First-principles data

Crystal	Space group	Case	Functional	Remark	Result
ZrTiSe₄	P2/m, no. 10	two-dimensional structure, 3-layer-thick film	PBE+D3(BJ)	doubtful	mean density of states in a window of roughly ±0.2 eV centred on EF 0.179 states/eV per atom
Pt2Mo-type VNi₂	-	(001) surface, d_slab = 3.7 Å	DFT-PBEsol	-	E_vac − EF 4.6 eV
BiSb3S6	-	sheet	HSE06@PBE	-	calculated VBM–CBM gap 1.8 eV
Li₇Sn₂	Cmmm, no. 65	(110) surface, d_slab = 11.9 Å	DFT-r2SCAN	-	surface energy γ 1.1 J/m^2
InGa3Se4	P3m1	Sn substituting for In, 1 in 4	MACE-MPA-0+D3(BJ) (machine-learned potential)	-	substitution energy E_sub 0.2 eV
InGaN₂	-	thin film exposing the (010) face, ~12 Å thick, indexed on the ordered crystal's axes, outermost In replaced by Y	DFT (LDA)	-	ionization potential 3.3 eV
GaAlN₂	P3m1, no. 156	V(N)× center (next to 1 Al and 3 Ga), relative to the pure elements, supercell of 36 atoms	DFT (LDA)	doubtful: it includes the strain energy of another functional's geometry	formation energy 4.6 eV
ZrSeTe	-	sheet	DFT-PBEsol	doubtful	E_vac − EF 5.0 eV
Al₄B₄N₄AsP₃	P6̄m2, no. 187	-	DFT (LDA)	-	formation enthalpy -0.5 eV per atom
tetragonal CsO2	I4/mmm	(100) surface, 8.9 Å film	PBE+D3	-	E_vac − EF 3.5 eV
ScInN2	P4/mmm	(110) surface, 11.4 Å film	DFT (LDA)	-	electron affinity (EA) 4.0 eV
Mg₄ZnO₅	Immm, no. 71	(001) surface, d_slab = 15.1 Å	DFT-PBE	-	surface energy γ 2.1 J/m^2
SnGe₂S₄O₂	P1, no. 1	-	DFT-PBE	-	directionally averaged hole effective mass (harmonic mean) 0.964 m_e; excess enthalpy over a mechanical mixture of C2 SnGe₂O₆ and C2 SnGe₂S₆ 33.63 meV per atom
In₂TeS	-	two-dimensional structure	DFT-PBEsol	-	ionization potential 5.3 eV
RhCuAl₄	I422, no. 97	(100) surface, d_slab = 9.0 Å	DFT-PBE	doubtful	mean density of states in a window of roughly ±0.2 eV centred on EF 0.396 states/eV per atom
α-quartz beryllium difluoride	-	(0001) surface, d_slab = 5.2 Å	DFT (LDA)	doubtful: it includes the strain energy of another functional's geometry	surface energy γ 1.0 J/m^2